DFT results

formula	symmetry	functional	result
GaSi3N5	P21	r²SCAN	magnetization M 0.00 Bohr magnetons per atom
CdOI2	P-1	r2SCAN+rVV10	mass density 5.68 g/cc; energy above the convex hull of competing phases 14 meV per atom; E_coh 2.45 eV/atom